{"compound": "amorphous In-Ga-Zn oxide (In:Ga:Zn = 5:1:3)", "system": "O atom (bonded to 2 In, 1 Ga and 1 Zn; 2.84 Å from the defect) at interstitial H (charge +1; as a hydroxyl; nearest metals Zn at 2.2 Å, Ga at 2.5 Å, In at 2.7 Å, In at 2.7 Å and In at 2.7 Å)", "method": "HSE06 on r2SCAN geometries", "remark": "such values missed their lab check; a learned potential made the glass; the structure isn't a minimum in HSE06", "¹⁷O QCC (C_Q) [MHz]": 2.91}
{"compound": "a-InGaZnO4 (cooling rate 3 K/ps)", "system": "O atom (bonded to 1 In, 1 Ga and 2 Zn at 1.94 to 2.14 Å), quenched, defect-free, sample ID 8", "method": "r2SCAN with semicore states", "remark": "such values missed their lab check; a learned potential made the glass", "¹⁷O QCC (C_Q) [MHz]": 2.33}
{"compound": "amorphous In-Ga-Zn oxide (In:Ga:Zn = 4:2:3)", "system": "O atom (bonded to 2 In, 1 Ga and 1 Zn; 2.23 Å from the defect) at an O vacancy holding two H (charge +2; as one H on metal and a hydroxyl; the missing O was bonded to 2 In and 2 Ga; nearest metals Ga at 1.8 Å, Ga at 2.2 Å, In at 2.4 Å, In at 2.5 Å and Zn at 3.5 Å)", "method": "HSE06 on r2SCAN geometries", "remark": "such values missed their lab check; a learned potential made the glass; the sign means little, as η is near 1", "¹⁷O QCC (C_Q) [MHz]": -3.07}
{"compound": "amorphous ternary oxide containing indium and gallium in a mole ratio of 1 to 1", "system": "O atom (bonded to 2 In and 1 Ga; 3.34 Å from the defect) at an O vacancy holding one H (charge +1; as H on metal; the missing O was bonded to 3 In; nearest metals In at 2.0 Å, In at 2.1 Å, In at 2.5 Å, Ga at 3.2 Å and In at 3.5 Å)", "method": "LAK on r2SCAN geometries", "remark": "such values missed their lab check; a learned potential made the glass", "¹⁷O QCC (C_Q) [MHz]": 3.28}
{"compound": "amorphous ternary oxide containing indium and zinc in a mole ratio of 5 to 1", "system": "O atom (bonded to 3 In and 1 Zn at 2.01 to 2.35 Å), quenched, defect-free, sample ID 1", "method": "LAK on r2SCAN geometries", "remark": "such values missed their lab check; a learned potential made the glass", "¹⁷O QCC (C_Q) [MHz]": -1.70}
{"compound": "amorphous oxide with a metal composition of In:Ga:Zn = 1:1:2", "system": "O atom (bonded to 1 In and 2 Zn; to 1 In and 3 Zn without the defect; 3.20 Å from the defect) at interstitial H (charge -1; as a hydroxyl; nearest metals Zn at 2.4 Å, Zn at 2.5 Å, Zn at 2.6 Å, In at 2.8 Å and Zn at 3.1 Å)", "method": "LAK on r2SCAN geometries", "remark": "such values missed their lab check; a learned potential made the glass; it may ionize in a larger cell; metals trap two of the electrons, and in HSE06 such forms are almost never as stable as charge +1", "¹⁷O QCC (C_Q) [MHz]": 4.19}
{"compound": "amorphous oxide with a metal composition of In:Ga:Zn = 1:3:2", "system": "O atom (bonded to 2 In, 1 Ga and 1 Zn; 3.76 Å from the defect) at interstitial H (charge -1; as a hydroxyl; nearest metals Zn at 2.4 Å, In at 2.7 Å, In at 2.8 Å, Ga at 2.8 Å and Ga at 3.0 Å)", "method": "HSE06 on r2SCAN geometries", "remark": "such values missed their lab check; a learned potential made the glass; it may ionize in a larger cell; metals trap two of the electrons, and in HSE06 such forms are almost never as stable as charge +1; the sign means little, as η is near 1", "¹⁷O QCC (C_Q) [MHz]": -3.10}
{"compound": "amorphous In2O3", "system": "O atom (bonded to 3 In; 2.87 Å from the defect) at an O vacancy (charge 0; the missing O was bonded to 3 In; nearest metals In at 1.5 Å, In at 2.0 Å, In at 2.3 Å, In at 3.4 Å and In at 3.6 Å)", "method": "r2SCAN", "remark": "such values missed their lab check; a learned potential made the glass; it may ionize in a larger cell", "¹⁷O QCC (C_Q) [MHz]": 5.36, "EFG asymmetry parameter η": 0.18}
{"compound": "amorphous oxide with a metal composition of In:Ga:Zn = 2:1:1", "system": "O atom (bonded to 3 In and 1 Ga; 2.72 Å from the defect) at an O vacancy (charge +2; the missing O was bonded to 1 In and 2 Ga; nearest metals In at 2.1 Å, Ga at 2.6 Å, Ga at 2.7 Å, Zn at 3.2 Å and In at 3.3 Å)", "method": "r2SCAN", "remark": "such values missed their lab check; a learned potential made the glass", "¹⁷O QCC (C_Q) [MHz]": -1.39, "EFG asymmetry parameter η": 0.61}
{"compound": "non-crystalline Ga2O3", "system": "O atom (bonded to 4 Ga; 3.40 Å from the defect) at interstitial H (charge +1; as a hydroxyl; nearest metals Ga at 2.3 Å, Ga at 2.6 Å, Ga at 2.7 Å, Ga at 2.8 Å and Ga at 2.9 Å)", "method": "r2SCAN", "remark": "such values missed their lab check; a learned potential made the glass; includes a lasting rearrangement of the glass", "¹⁷O QCC (C_Q) [MHz]": 2.09, "EFG asymmetry parameter η": 0.41}
{"compound": "amorphous oxide with a metal composition of In:Ga:Zn = 1:3:6", "system": "O atom (bonded to 1 In, 1 Ga and 1 Zn; 3.07 Å from the defect) at an O vacancy holding one H (charge -1; as H on metal; the missing O was bonded to 1 In, 1 Ga and 2 Zn; nearest metals Ga at 1.9 Å, Zn at 2.0 Å, Zn at 2.3 Å, In at 2.9 Å and Zn at 3.5 Å)", "method": "HSE06 on r2SCAN geometries", "remark": "such values missed their lab check; a learned potential made the glass; it may ionize in a larger cell; metals trap two of the electrons, and in HSE06 such forms are almost never as stable as charge +1", "¹⁷O QCC (C_Q) [MHz]": 4.79}
{"compound": "amorphous oxide with a metal composition of In:Ga:Zn = 1:4:1", "system": "O atom (bonded to 1 In, 2 Ga and 1 Zn at 1.88 to 2.41 Å), quenched, defect-free, sample ID 1", "method": "r2SCAN with semicore states", "remark": "such values missed their lab check; a learned potential made the glass", "¹⁷O QCC (C_Q) [MHz]": -3.57}